formula, space group, functional, volume [Å³ per atom]
orthorhombic Hf2SnSiO8, Imm2, r²SCAN, 11.1